Computed values

Crystal; Symmetry; System; Theory; Remark; Result
ScPt2Ag; I4/mmm; -; r²SCAN+rVV10; -; near-Fermi-level density of states (DOS, window half-width ≈ 0.4 eV) 0.330 states/eV per atom
Zr2O; P-3m1; N substituting for O, 1 in 9; r2SCAN; -; near-Fermi-level density of states (DOS, window half-width ≈ 0.4 eV) 0.339 states/eV per atom
InPd3; No. 221; Ag-on-In substitution (Ag(In)), 1 out of 8; PBEsol; -; near-Fermi-level density of states (DOS, window half-width ≈ 0.4 eV) 0.809 states/eV per atom
Sn2CoZr6; No. 189; neutral antisite Co on the Zr sublattice (Co(Zr)) (14-fold site), simulation box of 27 atoms; HISS; doubtful: the cells may be in different spin or electronic states, so their differences needn't come from the stated change; near-Fermi-level density of states (DOS, window half-width ≈ 0.4 eV) 0.581 states/eV per atom
Cu4PtCo3; No. 10; -; r²SCAN+rVV10; -; "near-Fermi-level density of states (DOS, window half-width ≈ 0.4 eV) 0.656 states/eV per atom; spin polarization around the Fermi energy -56.60 %; highest spin magnetic moment among all atomic sites 2.003 Bohr magnetons"
Cu2Te; No. 12; -; rVV10; -; near-Fermi-level density of states (DOS, window half-width ≈ 0.4 eV) 0.268 states/eV per atom
Fe2Co5Ni2Pd3; C2/m; -; PBEsol; -; "near-Fermi-level density of states (DOS, window half-width ≈ 0.4 eV) 0.979 states/eV per atom; spin polarization around the Fermi energy -63.29 %; highest spin magnetic moment among all atomic sites 2.892 Bohr magnetons; excess enthalpy over a mechanical mixture of C2/m Fe2Co5Ni5 and C2/m Fe2Co5Pd5 8.708 meV atom⁻¹"
RuTaSi; No. 11; neutral antisite Ru on the Si sublattice (Ru(Si)) (next to 3 Ru and 6 Ta), simulation box of 36 atoms; HSE06; -; near-Fermi-level density of states (DOS, window half-width ≈ 0.4 eV) 0.461 states/eV per atom